DFT results

[r2SCAN + SOC] Mg2Sn2As3P in C2: S (undoped, highest-σ direction, 600 K) = -521 μV/K, S (undoped, highest-σ direction, 900 K) = -333 μV/K, thermoelectric power of the undoped crystal along its second-best conducting axis at 600 K = -686 μV/K, thermoelectric power of the undoped crystal along its second-best conducting axis at 900 K = -430 μV/K, S (undoped, third-best conducting axis, 600 K) = -779 μV/K, S (undoped, third-best conducting axis, 900 K) = -474 μV/K
[r2SCAN + SOC] GeS in P2₁/m (remark: The undoped crystal's own electrons and holes change the coefficient by 10 μV/K or more up to 10¹⁹ per cm³ at 600 K and up to 10¹⁹ at 900 K, and the second set's often at heavier doping and lower temperature too. Those values hang on the gap, and on giving electrons and holes the same relaxation time. r2SCAN usually makes a gap too narrow. HSE06 gives these bands a gap of 0.47 eV): S (undoped, highest-σ direction, 300 K) = -9 μV/K, S (undoped, highest-σ direction, 600 K) = -7 μV/K, S (undoped, highest-σ direction, 900 K) = 2 μV/K, thermoelectric power of the undoped crystal along its second-best conducting axis at room temperature = -15 μV/K, thermoelectric power of the undoped crystal along its second-best conducting axis at 600 K = -18 μV/K, thermoelectric power of the undoped crystal along its second-best conducting axis at 900 K = -29 μV/K
[HSE06 + SOC] CdIn₄P₄S in R3m: intrinsic Seebeck coefficient at 900 K = -548 μV/K
[r2SCAN + SOC] TiS in P-6m2 (remark: The undoped crystal's own electrons and holes change the coefficient by 10 μV/K or more up to 10²⁰ per cm³ at 300 K, up to 10²¹ at 600 K and up to 10²¹ at 900 K, and the second set's often at heavier doping and lower temperature too. Those values hang on the overlap, and on giving electrons and holes the same relaxation time. r2SCAN can close a real gap. HSE06 gives these bands no gap): intrinsic Seebeck coefficient at room temperature = 12 μV/K, intrinsic Seebeck coefficient at 600 K = 28 μV/K, intrinsic Seebeck coefficient at 900 K = 32 μV/K
[HSE06 + SOC] YAgTe₂ in P-42₁m: intrinsic a-axis thermopower at 900 K = 371 μV/K, intrinsic Seebeck coefficient along the c axis at 900 K = -252 μV/K
[HSE06 + SOC] RuAsP in Pmn21: intrinsic a-axis thermopower at 600 K = 191 μV/K, intrinsic a-axis thermopower at 900 K = 56 μV/K, intrinsic b-axis thermopower at 600 K = 126 μV/K, intrinsic b-axis thermopower at 900 K = 38 μV/K, intrinsic Seebeck coefficient along the c axis at 600 K = 684 μV/K, intrinsic Seebeck coefficient along the c axis at 900 K = 483 μV/K
[r2SCAN + SOC] NiPd₃S₄ in P4₂/m (remark: The undoped crystal's own electrons and holes change the coefficient by 10 μV/K or more up to 10¹⁸ per cm³ at 300 K, up to 10²⁰ at 600 K and up to 10²¹ at 900 K, and the second set's often at heavier doping and lower temperature too. Those values, of which some even have their sign reversed, hang on the gap, and on giving electrons and holes the same relaxation time. r2SCAN usually makes a gap too narrow. HSE06 gives these bands a gap of 1.06 eV): intrinsic Seebeck coefficient at room temperature = -198 μV/K, intrinsic Seebeck coefficient at 600 K = -211 μV/K, intrinsic Seebeck coefficient at 900 K = -195 μV/K
[HSE06 + SOC] Cd₂GeAs₄ in Pnma: intrinsic Seebeck coefficient at 600 K = -318 μV/K, intrinsic Seebeck coefficient at 900 K = -207 μV/K